First-principles data

When TaPd12Cu6 in R-3, no. 148 is calculated with r2SCAN, the ΔE_f is -0.18 eV per atom.